* Ti4MoCo3 [P4/mmm]: r2SCAN meta-GGA ρ 6.97 g/cm3, E_compound − E_competing phases 14 meV per atom, cohesion energy 5.14 eV atom⁻¹, total DOS at the Fermi energy 0.43 per eV per atom
* CoSn(PO4)2 [C2/m, No. 12]: r2SCAN+U ρ 4.43 g/cm3, E_compound − E_competing phases 1 meV per atom
* gallium titanium oxide (Ga4TiO8) [C2/m, No. 12]: r2SCAN meta-GGA ρ 5.18 g/cm3, E_compound − E_competing phases 5 meV per atom, cohesion energy 5.31 eV atom⁻¹
* fcc Fe23B6: r2SCAN meta-GGA ρ 7.39 g/cm3, E_compound − E_competing phases 33 meV per atom, cohesion energy 5.10 eV atom⁻¹, total DOS at the Fermi energy 0.51 per eV per atom [measured: density 7.38 g/cm³ (cubic)]
* indium bismuth antimonide (In2BiSb) [I-42d, No. 122]: rev-vdW-DF2 ρ 6.22 g/cm3, E_compound − E_competing phases 29 meV per atom, total DOS at the Fermi energy 0.03 per eV per atom
* magnesium zinc nitride (Mg2ZnN2) [I4/mmm, No. 139]: r2SCAN meta-GGA ρ 3.97 g/cm3, E_compound − E_competing phases 62 meV per atom, cohesion energy 3.50 eV atom⁻¹
* SmSbO4 (samarium orthoantimonate) [P21/c, No. 14]: r2SCANh ρ 7.22 g/cm3, E_compound − E_competing phases -65 meV per atom
* zinc-blende CoO [F-43m]: r2SCAN meta-GGA ρ 5.46 g/cm3, E_compound − E_competing phases 75 meV per atom, cohesion energy 4.90 eV atom⁻¹ [measured: CoO (Fm-3m): density 6.438 g/cm³ (298 K), cohesive energy 937 kJ/mol (heats of formation)]
* hafnium nickel nitride (Hf2NiN) [Cmcm, No. 63]: r2SCAN meta-GGA ρ 12.79 g/cm3, E_compound − E_competing phases 91 meV per atom, cohesion energy 6.67 eV atom⁻¹, total DOS at the Fermi energy 0.52 per eV per atom
* NiNb2O6 (nickel niobate) [P42/mnm, No. 136]: r2SCAN+U ρ 5.55 g/cm3, E_compound − E_competing phases 30 meV per atom
* Ba-Rh-Ga compound BaRh2Ga2 [Fddd, No. 70]: r2SCAN meta-GGA ρ 7.43 g/cm3, E_compound − E_competing phases -62 meV per atom, cohesion energy 4.46 eV atom⁻¹, total DOS at the Fermi energy 0.06 per eV per atom
* strontium arsenide (Sr2As) [R-3m, No. 166]: r2SCAN+rVV10 ρ 3.25 g/cm3, cohesion energy 3.36 eV atom⁻¹, total DOS at the Fermi energy 0.305 per eV per atom
* Ca2VN3 [C2/c]: r2SCAN+rVV10 ρ 3.47 g/cm3, E_compound − E_competing phases -143 meV per atom, cohesion energy 5.42 eV atom⁻¹
* Ni3O4 [Cmmm]: r2SCAN+U ρ 5.75 g/cm3, E_compound − E_competing phases 10 meV per atom
* NaGe2VO6 [C2/c, No. 15]: r2SCAN meta-GGA ρ 4.53 g/cm3, E_compound − E_competing phases -3 meV per atom, cohesion energy 5.15 eV atom⁻¹
* Sc-Ni-Bi compound Sc4NiBi2 [I4/mcm, No. 140]: r2SCAN meta-GGA ρ 6.60 g/cm3, E_compound − E_competing phases 18 meV per atom, cohesion energy 4.26 eV atom⁻¹, total DOS at the Fermi energy 0.18 per eV per atom